Calculated properties

Q: What does PBE give for W substituting for Nb in TaNb2C3 [P-3m1] (1 in 8)?
A: The unit-cell parameter a is 3.160 angstrom, the c-axis lattice parameter is 7.740 angstrom, the ⟨d_NN⟩ (dopant site, 6-fold coordination) is 2.216 angstrom and the ΔV/V (per-atom volumes) is -0.632 %.

Task: estimate the r2SCAN+SOC result for the (11-20) surface of TiTaC2 [R-3m] (7.7 Å film).
Answer: work function 3.93 eV

In experiments on NiSi2 (Fm-3m), the work function is 5.03 eV.
Task: estimate the PBE result for the (110) surface of NiSi2 [Fm-3m] (17.3 Å film).
Answer: work function 4.65 eV

Task: estimate the PBE+D3(BJ) result for a two-dimensional crystal of orthorhombic NiTa₂Se₅ (1L nanosheet).
Answer: calculated electronic band gap 0.00 eV

Task: estimate the PBEsol result for a (100) slab of GaNO₄ [I4̄] (4.5 Å thick film).
Answer: specific surface energy -0.60 J m-2

Q: What does HSE06 give for a sheet of TeCrO6 [Pm] (2 layers) (remark: doubtful)?
A: The ionisation energy is 8.22 eV.

Task: estimate the MACE-MPA-0+D3(BJ) (machine-learned potential) result for GaBNAs [P6̄m2].
Answer: mean atomic volume 14.9 Å³ per atom

Q: What does PBE give for the Sr_K defect in ordered K₀.₅Li₀.₅TaO₃ [R3] (on 1 of 4 sublattice sites) (remark: doubtful: it includes the strain energy of another functional's geometry)?
A: The ΔE_sub is -1.88 eV.

Q: What does GFN1-xTB (tight binding) give for In4Ga4As3P5 [Amm2]?
A: The mean atomic volume is 24.2 Å³ per atom.

Q: What does LDA give for the V_Ru⁰ defect in AlRu₂Nb [P4/mmm] (simulation box of 32 atoms)?
A: The mean outward relaxation of the nearest neighbours around the defect is -0.035 angstrom and the maximum host-atom displacement is 0.097 angstrom.

Task: estimate the WC result for a (100) slab of wurtzite-derived MgGeN₂ (5.5 Å thick film) (remark: doubtful: it includes the strain energy of another functional's geometry).
Answer: specific surface energy 1.80 J m-2

Q: What does r2SCAN give for a (110) slab of cubic K₂SiF₆ (5.7 Å thick film)?
A: The mean nearest-neighbour distance is 1.915 angstrom, the film thickness t from the outermost nuclear positions is 4.949 angstrom and the shortest nearest-neighbor distance is 1.674 angstrom.